Computed values

A (0001) slab of SrYScHf₂N₅ [R3m] was studied in r2SCAN meta-GGA, where its surface energy σ equals 1.24 J/m^2.
Within r2SCAN meta-GGA, a (110) slab of LiPd₂Al [Fm3̄m] is found to have a surface energy σ of 1.29 J/m^2.
Within r2SCAN meta-GGA, the (110) surface of Bi2Mo3O12 [Pba2] is found to have a surface energy σ of 0.30 J/m^2.
A (010) slab of AlTeI [Pnma] was studied in r2SCAN meta-GGA, where its surface energy σ equals 0.03 J/m^2.
Within r2SCAN+rVV10, a (0001) slab of InNbO₃ [R3̄] is found to have a surface energy σ of 0.15 J/m^2.
Within r2SCAN meta-GGA, a (111̄) slab of SrCa(O₂)(OH)₂ [C2/m] is found to have a surface energy σ of 0.50 J/m^2.
Within r2SCAN meta-GGA, a (111̄) slab of arsenopyrite-type cobalt diantimonide (spin-unpolarized) is found to have a surface energy σ of 1.12 J/m^2.
A (111) slab of ThRuC₂ [P4₁] was studied in r2SCAN meta-GGA, where its surface energy σ equals 1.51 J/m^2.
The (102) surface of Ag2BeSnSe4 [I-4] was studied in r2SCAN+rVV10, where its surface energy σ equals 0.56 J/m^2.
A (0001) slab of antimony selenobromide (SbSeBr) [P321] was studied in r2SCAN+D4, where its surface energy σ equals 0.07 J/m^2.
A (151̄) slab of tungsten disilicide (WSi₂) [C2/m] was studied in r2SCAN meta-GGA, where its surface energy σ equals 2.09 J/m^2.
Within r2SCAN+rVV10, the (02-21) surface of SnGe6 [R-3] is found to have a surface energy σ of 1.18 J/m^2.
A (202̄1) slab of Sc₂Ti₃B₂C₄ [P6₃/mmc] was studied in r2SCAN meta-GGA (remark: perhaps lowered by a distortion), where its surface energy σ equals 2.73 J/m^2.
A (201) slab of SnGe₂O₆ [P4₂/mnm] was studied in r2SCAN+rVV10, where its surface energy σ equals 1.33 J/m^2.
Within r2SCAN+rVV10, a (110) slab of K₃In₂AlTe₆ [I4/mcm] (remark: may be polar) is found to have a surface energy σ of 0.62 J/m^2.
A (101) slab of Be₂GeTe₄ [P4̄2c] was studied in r2SCAN+rVV10, where its surface energy σ equals 0.55 J/m^2.
A (202̄3) slab of hcp iron was studied in r2SCAN meta-GGA (remark: perhaps lowered by a distortion), where its surface energy σ equals 1.67 J/m^2. When Fe (bcc, Im-3m) is measured, the mean surface energy is 2.1 J/m².
A (130) slab of Hf₃Ge [P4₂/n] was studied in r2SCAN meta-GGA, where its surface energy σ equals 1.99 J/m^2.
The (110) surface of Y2Ni4Ga3 [Cmce] (no spin) was studied in r2SCAN meta-GGA, where its surface energy σ equals 1.44 J/m^2.
A (110) slab of Y₂RuCu [Fm3̄m] was studied in r2SCAN meta-GGA, where its surface energy σ equals 1.31 J/m^2.
A (114) slab of Mg₅Ag₉ [Cm] was studied in DFT-LDA, where its surface energy σ equals 1.08 J/m^2.
Within r2SCAN meta-GGA, a (111) slab of AgCuTa₂O₆ [C2/m] is found to have a surface energy σ of 0.62 J/m^2.
Within DFT (PBEsol), a (110) slab of IrPt₃Si₂ [P4̄m2] is found to have a surface energy σ of 2.20 J/m^2.
Within r2SCAN meta-GGA, a (011̄5) slab of Zn₃Al₃O₈ [R3̄m] is found to have a surface energy σ of 1.50 J/m^2.
A (113) slab of ScW₃B₄ [Amm2] was studied in DFT (PBEsol), where its surface energy σ equals 3.29 J/m^2.
Within r2SCAN meta-GGA, the (101) surface of CsCdIn2As3 [P42/mmc] is found to have a surface energy σ of 0.36 J/m^2.
A (101̄1) slab of ThPt₁₂ [R3̄m] was studied in r2SCAN meta-GGA, where its surface energy σ equals 1.64 J/m^2.
A (110) slab of Lu₂CuAl [P4/mmm] was studied in r2SCAN meta-GGA, where its surface energy σ equals 1.31 J/m^2.
A (010) slab of RbLiBa₂Hg₂Se₂S₂F₂ [C2/m] was studied in r2SCAN+rVV10 (remark: may be polar), where its surface energy σ equals 0.89 J/m^2.
Within r2SCAN meta-GGA, a (100) slab of ordered Cd₀.₁₂₅Zn₀.₈₇₅Se [F4̄3m] is found to have a surface energy σ of 0.54 J/m^2.
Within r2SCAN meta-GGA, a (213̄2) slab of Ni₂CuGe₃ [P6₃/mcm] (remark: perhaps lowered by a distortion) is found to have a surface energy σ of 1.16 J/m^2.
A (101) slab of Bi₂TeO₆ [P2₁2₁2₁] was studied in r2SCAN meta-GGA, where its surface energy σ equals 0.54 J/m^2.